Simulation summary

MoO(OH)Cl₂* → MoO₂Cl₂* + H* on the Si-terminated Mo₃Si(110) surface by harmonic transition-state theory on r²SCAN+rVV10//rev-vdW-DF2 (remark: the same calculation in rev-vdW-DF2 missed its lab check on barriers) → lg(k_fwd/s⁻¹) at 200 °C 0.7, lg(k_fwd/s⁻¹) at 300 °C 2.9, lg(k_fwd/s⁻¹) at 400 °C 4.4, log10 of the reverse reaction rate per site in s⁻¹ at unit coverages and 300 °C 3.1
HCOOH* → HCO* + OH* on CO-precovered Rh(111) (6.0 CO/nm²), slab cell with a surface area of 1.01 nm² by rev-vdW-DF2 (remark: this method missed its lab check on clean surfaces' barriers; the barrier may be too high, as the path starts above the reactants' lowest state; the clean surface's value is doubtful) → change in transition-state energy from the clean surface, with both energies relative to the gas 0.00 eV
a-InGaZnO (In:Ga:Zn = 1:3:6), O atom (bonded to 1 Ga and 2 Zn; 2.64 Å from the defect) at an O vacancy (charge 0; the missing O was bonded to 2 Ga and 1 Zn; nearest metals Ga at 1.3 Å, Ga at 1.3 Å, Zn at 3.0 Å, Zn at 3.0 Å and Zn at 3.5 Å) by LAK on r²SCAN geometries (remark: such values missed their lab check; a learned potential made the glass; includes a lasting rearrangement of the glass) → ¹⁷O quadrupolar coupling constant C_Q 3.98 MHz
gas-phase ion-pair formation e⁻ + Ir(allyl) → Ir⁻ + allyl⁺ + e⁻ by ωB97M-V//ωB97X-D3(BJ) (remark: not checked against measurements; includes a large, rough spin-orbit shift) → reaction threshold energy from thermochemistry at 0 K 9.53 eV
hydrogenated amorphous silicon, with 10% H (modelled as H12Si108), reaction Si-H + H2 → Si-H + H2 of one molecule with one Si-H bond, at one 1.5 Å bond picked for a low product, with the attacked Si bonded to 1 H and 3 Si, and the leaving H to 1 Si by PBE0-D3(BJ) on r²SCAN+rVV10 geometries (remark: a learned potential made the glass) → calculated Γ-point band gap of the cell before the molecule is introduced 2.33 eV, calculated reactant-state energy gap of the cell at the Gamma point (molecule alongside) 2.34 eV, calculated gamma-point energy gap of the simulation cell at the TS geometry 2.19 eV, calculated supercell band gap at Γ in the product state 2.34 eV
reaction Ru(PF3)5(g) + 15/2 H2(g) + 5 NH3(g) → Ru(s) + 5/2 N2(g) + 5 PH3(g) + 15 HF(g) by optB88-vdW//rev-vdW-DF2 (remark: this method missed its lab check, putting depositions too far uphill) → reaction energy (electronic) 13.88 eV, reaction free energy at 200 °C with each gas at 1 bar 6.18 eV, reaction free energy at 300 °C with each gas at 1 bar 4.70 eV, reaction free energy at 400 °C with each gas at 1 bar 3.23 eV
α-gallium sesquioxide, Mg interstitial by HSE06 hybrid DFT (remark: a further charge may be stable; a lower state may be missing; this method missed its lab check) → highest stable charge q 2 e, lowest stable charge state 0.00 e
cubic Sc2O3 (space group Ia-3), F on O's site next to a vacancy of O, in its lowest form at each charge by r2SCAN meta-GGA (remark: its two charges lie on unlike sites or axes; not checked against measurements) → (+/0) donor level above the valence band 4.19 eV, shift per unit pressure of the (+1/0) defect level measured from the valence band edge, ET − EV 9 meV/GPa, pressure coefficient of EC − ε(+1/0) 0 meV/GPa